Computed values

| Crystal | Space group | Functional | Remark | Energy of formation [eV per atom] |
|---|---|---|---|---|
| Hf3Zn2Ga | P-3m1 | PBEsol | - | -0.26 |
| V2Al | Fmmm | HSE06 | doubtful: it includes the strain energy of another functional's geometry | -0.22 |
| YSc$_5$AlN$_7$ | R3m | BEEF-vdW | doubtful: it includes the strain energy of another functional's geometry | -1.70 |
| ScNi$_3$Al$_4$ | Im-3m | vdW-DF-C09 | doubtful: it includes the strain energy of another functional's geometry | -0.31 |
| ZrW$_2$S$_6$ | C2/m | LDA | doubtful: it includes the strain energy of another functional's geometry | -1.03 |
| LiFe$_2$SiP | I4mm | SevenNet-l3i5 (machine-learned potential) | - | -0.45 |
| Hg$_6$Se$_5$S | C2 | r2SCAN | doubtful: it includes the strain energy of another functional's geometry | -0.23 |
| MoAu3Zn2 | P4/mmm | LDA | doubtful: it includes the strain energy of another functional's geometry | -0.05 |
| InSb$_3$Se$_4$Te$_2$ | R3m | LDA | doubtful: it includes the strain energy of another functional's geometry | -0.22 |
| PbCdSe$_2$ | Pmc2$_1$ | HSE06 | doubtful: it includes the strain energy of another functional's geometry | -0.59 |
| MoIr$_2$Zn | P4/mmm | vdW-DF-cx | - | -0.35 |
| Ca$_2$PdZn$_3$ | R-3m | r²SCAN+SOC | - | -0.44 |
| YInSb2S8 | C2/m | rVV10 | - | -0.64 |
| BaSrTiS4 | P21/m | SCAN+rVV10 | doubtful: it includes the strain energy of another functional's geometry | -2.14 |
| CaLaPdAg | F-43m | LDA | - | -0.50 |
| WAg$_2$Ni | Pmmm | r2SCAN | - | 0.67 |
| BaScPd$_2$Ga$_2$ | P-3m1 | PBEsol | - | -0.77 |
| BaAuO$_2$ | C2/m | rVV10 | - | -1.69 |
| Zn2SSe | Pmn21 | PET-OMat-S (machine-learned potential) | - | -0.76 |
| TiVSi$_2$ | Pmc2$_1$ | PET-OMat-S (machine-learned potential) | - | -0.58 |
| CdHg4SeTe4 | R3m | SevenNet-l3i5 (machine-learned potential) | - | -0.24 |
| Cd$_2$MgS$_3$ | P6$_3$mc | r²SCAN+rVV10 | - | -1.12 |
| ordered Hf$_{0.75}$Ti$_{0.25}$C | I4/mmm | PET-OMat-S (machine-learned potential) | - | -0.93 |
| Na$_2$TiTeO$_6$ | R3 | MACE-MPA-0 (machine-learned potential) | - | -2.11 |